Simulation summary

Q: What does DFT (r2SCAN) give for an extra Ir atom in amorphous Hf2Si2O5N2 (charge 0, mean over cells' lowest sites) (remark: this method missed its lab check; a learned potential made the glass)?
A: The distance from Ir to its nearest atom is 2.07 Å.